{"compound": "Tl2O6BrCl", "space_group": "No. 160", "method": "PBEsol", "formation energy [eV per atom]": -0.3}
{"compound": "ScPdAg", "space_group": "Cmcm", "system": "(001) surface, 10.7 Å film", "method": "r²SCAN", "work function [eV]": 3.9}
{"compound": "In2Al4PSb5", "space_group": "No. 1", "system": "neutral In antisite on the Sb site (InSb) (site 3 of 5), 24-atom host supercell", "method": "r²SCAN", "computed gap between filled and empty levels [eV]": 0.000}
{"compound": "ZrTi7Au2Ag2", "space_group": "No. 107", "method": "PET-OMat-S (machine-learned potential)", "bulk modulus [GPa]": 113}
{"compound": "InAl5P5Sb", "space_group": "No. 8", "system": "neutral P vacancy defect (VP) (site 3 of 5), 36-atom host supercell", "method": "mBJ", "net spin moment of the cell [μB]": 1, "largest spin moment on one atom [μB]": 0.097}
{"compound": "CoZnO2", "space_group": "Pc", "system": "H substituting for O (next to 3 Co and 1 Zn), 1 in 16", "method": "PBEsol", "density of states within about 0.4 eV of the Fermi level [states/eV per atom]": 0.476, "spin polarisation near the Fermi level [%]": 6.47, "net spin moment of the cell [μB]": 0.790, "largest spin moment on one atom [μB]": 2.166}
{"compound": "(1 0 0) SrIn2I4 surface", "space_group": "No. 12", "system": "12.2 Å slab", "method": "r²SCAN", "surface energy [J/m²]": 0.0}
{"compound": "(1 0 0) RuWO5 surface", "space_group": "No. 51", "system": "7.7 Å slab", "method": "rev-vdW-DF2", "remark": "doubtful: it includes the strain energy of another functional's geometry", "surface energy [J/m²]": 1.0}
{"compound": "(11-20) TlCoBiCl6 surface", "space_group": "No. 149", "system": "10.0 Å slab", "method": "r²SCAN", "remark": "doubtful: the cell isn't fully relaxed", "surface energy [J/m²]": 0.2}
{"compound": "KHSeO3", "space_group": "No. 2", "system": "N-for-O substitution (NO) (next to 1 H and 1 Se), 1 of 12 replaced", "method": "PBEsol", "computed widest gap near the Fermi level [eV]": 3.383, "computed gap between filled and empty levels [eV]": 0.592}
{"compound": "wolframite-type MgMoO4", "space_group": "P2/c", "method": "r²SCAN+D3(BJ)-ATM", "formation energy [eV per atom]": -2.5, "lab value": "MgMoO4 (C2/m): formation enthalpy -329.9 kcal/mol (298 K)"}
{"compound": "Cs4RuO4", "space_group": "C2/m", "system": "(010) surface, 13.2 Å film", "method": "HISS", "electron affinity [eV]": 2.0}
{"compound": "FeMnPtPd2Ni3", "space_group": "No. 6", "method": "PBEsol", "formation energy [eV per atom]": 0.0}
{"compound": "WPd4Au", "space_group": "No. 47", "method": "LDA", "density of states within about 0.2 eV of the Fermi level [states/eV per atom]": 0.547}
{"compound": "SrCuO4", "space_group": "P-1", "method": "HSE06", "computed band gap [eV]": 2.1}
{"compound": "(1 1 0) V2MoAu surface", "space_group": "No. 123", "system": "8.8 Å slab", "method": "r²SCAN+D3(BJ)+SOC", "surface energy [J/m²]": 2.7}